Calculations on the clean Ti-terminated TiN(111) surface with an adsorbed Ir_5 cluster (most stable configuration found, no reaction with the surface) with r2SCAN+rVV10 (remark: this method missed its lab check; a larger cell may hold a lower, longer shape; the program warned about an electronic state; the slab's magnetism may be an artefact) yield a cluster binding energy per atom vs. separated adatoms on the surface (positive = bound) of 0.18 eV and a binding energy of one atom to the rest of the adsorbed cluster, relative to an isolated adatom (positive if bound) of 0.29 eV.

With rev-vdW-DF2, we obtain for In_2/ML-MoS₂ (ML = monolayer) (most stable configuration found, no reaction with the surface) (remark: the same calculation in r2SCAN+rVV10 missed its lab check) a cluster binding energy per atom vs. separated adatoms on the surface (positive = bound) of 0.11 eV, a binding energy of one atom to the rest of the adsorbed cluster, relative to an isolated adatom (positive if bound) of 0.21 eV and an average binding energy per atom of the supported cluster, free-atom reference (positive = bound) of 1.40 eV.

Calculations on Rh_3 supported on non-terminated Si(100) with a p(2×2) buckled-dimer structure (most stable isomer identified, with any surface reaction) with r2SCAN+rVV10 (remark: this method missed its lab check; an atom lies within the surface; it reacts with the surface, and a lower structure may well be missing) yield a cluster binding energy per atom vs. separated adatoms on the surface (positive = bound) of 0.77 eV, an excess energy per atom relative to the bulk metal of -0.30 eV and an average binding energy per atom of the supported cluster, free-atom reference (positive = bound) of 6.09 eV.

With HSE06+D3(BJ)//r2SCAN+rVV10, we obtain for an Ir cluster (n = 6) deposited on α-cristobalite SiO₂(101) with 4.9 Q³ (single) silanols per nm² (most stable configuration found, no reaction with the surface) (remark: the same calculation in r2SCAN+rVV10 missed its lab check; may include a change of the surface itself; rests on an intact structure that is metastable against reacting with the surface) a cluster binding energy per atom vs. separated adatoms on the surface (positive = bound) of 2.71 eV, an average binding energy per atom of the supported cluster, free-atom reference (positive = bound) of 3.80 eV and a fragmentation energy, N → 4 + 2 atoms, both fragments adsorbed of 4.17 eV.

With RPBE, we obtain for an adsorbed Rh 2-mer on O-modified Ru(0001) (2×2 adlayer, θ = 1/4, hcp threefold sites) (most stable configuration found, no reaction with the surface) (remark: the same calculation in r2SCAN+rVV10 missed its lab check) a cluster binding energy per atom vs. separated adatoms on the surface (positive = bound) of 0.28 eV, a binding energy of one atom to the rest of the adsorbed cluster, relative to an isolated adatom (positive if bound) of 0.55 eV, an excess energy per atom relative to the bulk metal of 1.23 eV and an average binding energy per atom of the supported cluster, free-atom reference (positive = bound) of 3.76 eV.

Calculations on a 6-atom Rh cluster on hydroxylated α-Al₂O₃(0001), with 15.3 bridging OH per nm² (most stable configuration found, no reaction with the surface) with rev-vdW-DF2 (remark: the same calculation in r2SCAN+rVV10 missed its lab check) yield a cluster binding energy per atom vs. separated adatoms on the surface (positive = bound) of 2.23 eV, a binding energy of one atom to the rest of the adsorbed cluster, relative to an isolated adatom (positive if bound) of 2.73 eV, an excess energy per atom relative to the bulk metal of 2.51 eV, an average binding energy per atom of the supported cluster, free-atom reference (positive = bound) of 3.60 eV, a fragmentation energy, N → 4 + 2 atoms, both fragments adsorbed of 4.02 eV and a fragmentation energy, N → 3 + 3 atoms, both fragments adsorbed of 4.23 eV.

With r2SCAN+rVV10, we obtain for a cluster of 6 Rh atoms on the clean (100) surface of distorted cubic TaN (most stable configuration found, no reaction with the surface) (remark: this method missed its lab check; rests on an intact structure that is metastable against reacting with the surface; the program warned about an electronic state; the slab's magnetism may be an artefact; a soft, vacancy-free slab, unlike the real crystal) a cluster binding energy per atom vs. separated adatoms on the surface (positive = bound) of 0.53 eV, an excess energy per atom relative to the bulk metal of 0.78 eV, an average binding energy per atom of the supported cluster, free-atom reference (positive = bound) of 5.01 eV, a fragmentation energy, N → 4 + 2 atoms, both fragments adsorbed of 1.51 eV and a fragmentation energy, N → 3 + 3 atoms, both fragments adsorbed of 2.10 eV.